When the first transition state for oxidising the In-P bond of the cluster In(OH)2(H2O)-PH2 (modelling InP) with H2O2 in water (6 further explicit waters, etchant at 1 mol/L, multistep oxidation; at this point: In-O forms and 2 H transfers) is calculated with B3LYP-D4/C-PCM, the In–P_LG distance (LG: leaving group) is 2.537 Å, the magnitude of the imaginary vibrational frequency is 572 cm-1, the forming In–O bond distance is 2.631 Å and the angle between the incoming and leaving groups at the reaction center is 173 degrees. We ran B3LYP-D4/C-PCM on the first transition state in the aqueous cleavage of the In-P bond of In(OH)2(H2O)-PH2 (a cluster model of InP) by OH⁻ (4 further explicit waters, etchant at 1 mol/L, hydrolysis; at this point: In-P breaks) and found that its In–P_LG distance (LG: leaving group) is 3.640 Å and its magnitude of the imaginary vibrational frequency is 58 cm-1. When the H3O⁺ acid-hydrolysis intermediate of In(OH)2(H2O)-PH2 (InP cluster) on the path to aqueous In-P bond cleavage (no further explicit waters, etchant at 1 mol/L, hydrolysis; at this point: with the bond whole and no new group other than water on the metal) is calculated with B3LYP-D4/C-PCM, the In–P_LG distance (LG: leaving group) is 2.607 Å.